DFT results

r2SCAN+SOC run on (100)-oriented BaFeP surface (P4/nmm, #129), slab thickness = 5.7 Å finished: workfunction = 2.6 eV
GAM run on Co2AlSi, (110) film, about 8 Å thick (on the ordered crystal's own axes) (remark: doubtful: the cells may be in different spin or electronic states, so their differences needn't come from the stated change) finished: workfunction = 4.8 eV
DFT-PBEsol run on Mn2AlSi, (100) thin film, ≈8-Å-thick layer with the outermost Al substituted by Zn, indices in the ordered crystal's lattice basis finished: workfunction = 4.6 eV
DFT-HSE06 run on (010)-oriented Pd6Cu5Ge surface (Cmmm, #65), slab thickness = 18.9 Å finished: workfunction = 4.7 eV
DFT-PBEsol run on (10-10)-oriented WRu5 surface (P-62m, #189), slab thickness = 8.2 Å finished: workfunction = 4.5 eV
DFT-HSE06 run on (100)-oriented Au3Ag surface (I4/mmm, #139), slab thickness = 6.1 Å (remark: doubtful) finished: workfunction = 4.7 eV
HSE06+D3(BJ) run on Hf2TiTe6 (R-3, #148), freestanding sheet, 1-layer slab finished: workfunction = 4.7 eV
TM run on Hf2NbSnS8 (P2/m), sheet, 1 layer finished: workfunction = 5.5 eV
DFT-PBEsol run on (0001)-oriented AsTe2 surface (P-3m1, #164), slab thickness = 10.9 Å finished: workfunction = 5.1 eV
rVV10 run on AgSeO3 (P2_1/m, #11), freestanding sheet, N = 2 layers finished: workfunction = 6.1 eV
DFT-r2SCAN run on (11-20)-oriented Hf4InC2As surface (P-6m2, #187), slab thickness = 5.0 Å finished: workfunction = 3.8 eV
DFT-HSE06 run on (11-20)-oriented In3PSb2 surface (P-3m1, #164), slab thickness = 8.0 Å finished: workfunction = 4.6 eV